First-principles data

Zn5In4Ga4S17 (I-4), (211) surface
functional: r2SCAN+rVV10
remark: may be polar
E_surf: 0.72 J/m²

K3AgMg4(AsO4)4·4H2O (#1)
functional: HSE06
formation energy from the elements: -1.65 eV/atom

SiO(SO4) (#15)
functional: a search for surface states (r2SCAN)
calculated part of the energy gap Eg taken up by surface states: 0.53 eV
calculated in-gap extent of occupied surface states above the bulk VBM: 0.47 eV
calculated extent of unoccupied surface states into the band gap: 0.06 eV

Sr2CuPaO6 (#14)
functional: r²SCAN
total magnetic moment per atom: 0.00 μ_B/atom

Y2ZnF8 (#5)
functional: r²SCAN
formation energy from the elements: -3.90 eV/atom

Y18MgMo5O36 (#143)
functional: r2SCAN+U
average volume per atom: 14.2 Å^3/atom

TiRu4Ga5 (#164)
functional: r²SCAN
density: 8.50 g/cm³
energy relative to the most stable decomposition products: 252 meV/atom
atomisation energy per atom: 4.69 eV/atom
DOS(EF): 0.68 per eV per atom

NiB (#194)
functional: PBEsol
bulk elastic modulus: 274 GPa

LaInTe2 (R-3m)
functional: r2SCAN+rVV10
shear modulus: 18 GPa
Young's modulus: 45 GPa

rosiaite-type PbSb2O6
functional: r²SCAN
formation energy from the elements: -1.55 eV/atom

Ba5Co5O13F (#9)
functional: r2SCAN+U
density: 5.85 g/cm³
energy relative to the most stable decomposition products: 13 meV/atom

BaSr2PtBO2N (#129)
functional: r2SCAN+rVV10
density: 6.90 g/cm³
atomisation energy per atom: 5.58 eV/atom
DOS(EF): 0.05 per eV per atom

Zr2AgZn (#225)
functional: r²SCAN
density: 7.56 g/cm³
energy relative to the most stable decomposition products: 115 meV/atom
atomisation energy per atom: 4.04 eV/atom
DOS(EF): 0.87 per eV per atom

Fe3Sn4(112) (#12)
functional: r²SCAN
E_vac − EF: 4.32 eV

Ti2V2C3 (#12)
functional: r²SCAN
formation energy from the elements: -0.82 eV/atom

Li3BiO3 (#148)
functional: HSE06
calculated bandgap: 3.73 eV

Ni2B (#70)
functional: r²SCAN
density: 8.31 g/cm³
atomisation energy per atom: 5.43 eV/atom
DOS(EF): 0.621 per eV per atom
measured: Ni2B (I4/mcm): density 8.03 g/cm³ (X-ray)

AgGa5S8 (P-42m)
functional: r2SCAN+rVV10
bulk elastic modulus: 47 GPa

InNHF (#31)
functional: HSE06+D3
formation energy from the elements: -1.03 eV/atom

NaNbSe2 (P63/mmc)
functional: r2SCAN+rVV10
bulk elastic modulus: 71 GPa

CrZn12 (#204), nonmagnetic calculation
functional: r²SCAN
density: 7.33 g/cm³
atomisation energy per atom: 1.47 eV/atom
DOS(EF): 0.331 per eV per atom

CuFeS2(100) (#122)
functional: r²SCAN
E_surf: 0.71 J/m²

tetragonal BaO2 (I4/mmm), (001) surface
functional: r2SCAN+U+rVV10
IP: 4.64 eV

YCo2P2 (I4/mmm)
functional: r²SCAN
remark: the magnetic order is undecided
maximum on-site magnetic moment: 0.86 μB
μ_0M_s: 0.00 T
absolute value of the spin polarization at EF: 0.00 %
energy gain of the FM state over the most stable alternative spin configuration: -5 meV per magnetic atom